First-principles data

According to r²SCAN+rVV10, the etch step (*Ge)(*GeCl)(*Si)SiCl → the surface without it + SiCl2(g) (SiCl2 leaving, with its neighbour's Cl; once the site has reacted with 1 Cl2) on bare Si0.5Ge0.5(100), with buckled dimers (p(2×2)) (1.22 nm² cell) (remark: this method missed its lab check on barriers; for the first to leave a perfect terrace; one random arrangement of the alloy; the products lie above the transition state; the saddle covers only part of the step) has an activation energy of 1.61 eV and an overall activation barrier including desorption (largest uphill energy difference from any state to a later one) of 4.42 eV.

At the RPBE//r²SCAN+rVV10 level, the etch step (*Ge)2(*GeH)Ge(SH) + HF(g) → (*Ge)(*GeH)GeF(SH) + *GeH (HF breaking the Ge-Ge back bond) on (2×1)-reconstructed Ge(100) with SH/H-capped dimers (one of each per dimer), every SH on the same side of the row (one Ge atom whose starting neighbours are S at 2.26, Ge at 2.45, Ge at 2.46 and Ge at 2.50 Å, A = 1.28 nm²) (remark: r2SCAN+rVV10 missed its lab check on barriers; a lower path may exist) shows an activation barrier relative to the adsorbed state of 1.91 eV, a saddle-point energy relative to the separated reactants of 1.79 eV and a transition-state energy relative to the final state, ETS − EFS of 0.96 eV.

At the ωB97M-V//r²SCAN+rVV10 level, the ligand transfer F* + Htfac → tfac* + HF (tfac = trifluoroacetylacetonate), which hands tfac to a top Si atom (originally bonded to 3 O and 1 F) on F-covered α-cristobalite SiO2(101), 4.9 F per nm² (periodic surface cell, 1.63 nm² in area) (remark: r2SCAN+rVV10 missed its lab check on barriers) shows an activation barrier relative to the adsorbed state of 1.27 eV, a saddle-point energy relative to the separated reactants of 0.67 eV and a reverse activation energy from the adsorbed products of 0.09 eV.

At the HSE06-D3(BJ)//r²SCAN+rVV10 level, the reaction GeH4(g) → GeH3* + H* (dissociative adsorption; GeH3 goes to the Ga atom and H to the As atom) at two bonded surface atoms (bare Ga and bare As) on clean GaAs(110) (1.35 nm² cell) (remark: r2SCAN+rVV10 missed its lab check on barriers) shows an activation barrier relative to the adsorbed state of 1.19 eV, a ΔETS with reactants at infinite separation as reference of 0.71 eV, a reverse barrier height Eb,rev of 0.91 eV and a ΔE‡_overall, largest rise from any state to a subsequent one of 1.19 eV.

At the HSE06-D3(BJ)//r²SCAN+rVV10 level, the reaction O-H* + O-GaEt2* → (O)2GaEt* + C2H6 (later ligand exchange; following O-H* + GaEt3 → O-GaEt2* + C2H6; the grafted Ga is bonded to two O of the surface) on amorphous InGaZnO4 with an areal OH density of 6.9 groups/nm² (slab model with a 1.16 nm² lateral cell) (remark: r2SCAN+rVV10 missed its lab check on barriers; a higher saddle may lie on the way; a lower path may exist; one patch of a glass that a learned potential made) shows an activation energy of 1.66 eV and a reverse activation energy from the adsorbed products of 0.76 eV.

According to RPBE//r²SCAN+rVV10, the ligand transfer F* + CCl4 → Cl* + CFCl3, which hands Cl to a top Al atom (originally bonded to 2 O and 2 F) on amorphous Al2O3 with 7.2 F per nm² (1.11 nm² cell) (remark: r2SCAN+rVV10 missed its lab check on barriers; a higher saddle may lie on the way; a lower path may exist; one patch of a glass that a learned potential made; the saddle may be that of another motion; the surface is metastable, as it has a lower form) has an activation barrier relative to the adsorbed state of 1.10 eV, a saddle-point energy relative to the separated reactants of 1.28 eV, a reverse activation energy from the adsorbed products of 0.96 eV and a maximum energy climb along the path through desorption, from any state to a later one of 1.28 eV.

According to HSE06-D3(BJ)//r²SCAN+rVV10 with a ωB97M-V cluster correction, the etch step (*Si)2SiCl2 + H(g) → (*Si)SiHCl2 + *Si• (H• breaking the Si-Si back bond; once the site has reacted with 1 Cl2) on Si(111), with one Cl on each top Si atom (1.15 nm² cell) (remark: r2SCAN+rVV10 missed its lab check on barriers; an adsorbed atom starts beneath the surface; includes the strain of a crowded layer; semilocal DFT tends to lower or remove radicals' barriers; the path was followed in a higher electronic state) has an activation barrier relative to the adsorbed state of 0.23 eV, a saddle-point energy relative to the separated reactants of 0.26 eV and a max_(i<j) (Ej − Ei) along the reaction path of 0.26 eV.

At the rev-vdW-DF2//r²SCAN+rVV10 level, the reaction InMe3 → InMe2* + Me* (dissociative adsorption) on bare rutile TiO2(110) (slab model with a 1.15 nm² lateral cell) (remark: r2SCAN+rVV10 missed its lab check on barriers; sensitive to the slab's thickness) shows an activation barrier relative to the adsorbed state of 0.11 eV, a ΔETS with reactants at infinite separation as reference of -0.68 eV, a reverse barrier height Eb,rev of 0.34 eV and a ΔE‡_overall, largest rise from any state to a subsequent one of 0.11 eV.

At the ωB97M-V//r²SCAN+rVV10 level, the ligand transfer F* + SiHCl(CH3)2 → H* + SiFCl(CH3)2, which hands H to a top In atom (originally bonded to 6 F) on (01-12) surface of InF3 (periodic surface cell, 1.17 nm² in area) (remark: r2SCAN+rVV10 missed its lab check on barriers; other bonds change too) shows an ETS − E_intermediate of 0.41 eV, a saddle-point energy relative to the separated reactants of -0.17 eV, a reverse activation energy from the adsorbed products of 0.88 eV and a maximum energy climb along the path through desorption, from any state to a later one of 0.90 eV.

According to HSE06-D3(BJ)//r²SCAN+rVV10 with a CCSD(T) cluster correction, the reaction N-H* + SiH3Me → N-SiH2Me* + H2 (first ligand exchange) on (0001) surface of β-Si3N4 covered with NH2 (6.0 nm⁻²) and NH (6.0 nm⁻²) (simulation box cross-sectional area: 1.50 nm2) (remark: r2SCAN+rVV10 missed its lab check on barriers) has an energy barrier relative to the adsorbed reactants of 1.61 eV, a saddle-point energy relative to the reactant asymptote of 1.28 eV, a reverse activation energy relative to the adsorbed products of 2.09 eV and a largest energy rise from any state to any later state along the reaction coordinate, including product desorption of 1.61 eV.

At the ωB97M-V//r²SCAN+rVV10 level, the reaction O-H* + ZnEt2 → O-ZnEt* + C2H6 (first ligand exchange) on monoclinic ZrO2(-111) with a hydroxylated surface: terminal OH 2.3 nm⁻², bridging OH 2.3 nm⁻², H2O 2.3 nm⁻² (slab model with a 1.33 nm² lateral cell) (remark: r2SCAN+rVV10 missed its lab check on barriers; other bonds change too) shows an activation barrier relative to the adsorbed state of 0.65 eV, a ΔETS with reactants at infinite separation as reference of -0.42 eV, a reverse activation energy from the adsorbed products of 1.31 eV and an overall barrier height, largest energy difference between any state and a later, higher one, counting desorption of 0.65 eV.

At the HSE06-D3(BJ)//r²SCAN+rVV10 level, the reaction H2(g) + Cl* → H* + HCl(g) (exchange with a surface group; the molecule's H atom bonds to the surface group's Cl atom, and the rest of the molecule stays on the surface) at a surface In atom on InN(0001) with H background coverage around the reaction site (θ(H) = 3/4, H adsorbed on a neighbouring In atom, in-plane cell area 1.30 nm²) (remark: not checked against measurements; no saddle was found) shows an activation barrier relative to the adsorbed state of 1.56 eV.